DFT results

DFT-r2SCAN run on BaSb [P-62m, no. 189], La substitutional on Ba (La_Ba) (site 2 of 2), 1 in 18 finished: lattice constant a = 9.266 Å, lattice constant c = 6.939 Å, mean distance from the doped site to its 6 nearest neighbours = 3.398 Å, change in volume per atom = -1.652 %
DFT-r2SCAN run on Au2Cu [I4/mmm] (remark: doubtful: the k-mesh, or the interpolation on it, may be too coarse) finished: lattice constant a = 2.914 Å, lattice constant c = 10.98 Å
rVV10 run on ordered GeSb2Se1.5Te2.5 [R3m, no. 160] finished: lattice constant a = 4.254 Å, lattice constant c = 82.01 Å
DFT-r2SCAN run on Mg3La4Y [P4/mmm, no. 123] finished: lattice constant a = 3.958 Å, lattice constant c = 16.67 Å
DFT-r2SCAN run on TeSe3O [P1] finished: lattice constant a = 4.416 Å, lattice constant b = 6.322 Å, lattice constant c = 10.34 Å
DFT-r2SCAN run on TiTcPtAl [F-43m, no. 216], Ge substitutional on Al (Ge_Al), 25% Ge finished: lattice constant a = 6.138 Å, mean distance from the doped site to its 8 nearest neighbours = 2.668 Å, change in volume per atom = 0.459 %
DFT-r2SCAN run on Mg3PdAl3Ge2 [P-62m, no. 189], As substitutional on Ge (As_Ge), 25% As finished: lattice constant a = 6.715 Å, lattice constant c = 4.040 Å, mean distance from the doped site to its 9 nearest neighbours = 2.815 Å, change in volume per atom = 0.061 %
DFT-PBEsol run on Ca2MnNi3As4 [C222, no. 21], Bi substitutional on As (Bi_As) (site 1 of 3), 1 in 12 finished: lattice constant a = 5.828 Å, lattice constant b = 5.833 Å, lattice constant c = 9.829 Å, mean distance from the doped site to its 4 nearest neighbours = 2.554 Å, change in volume per atom = 2.886 %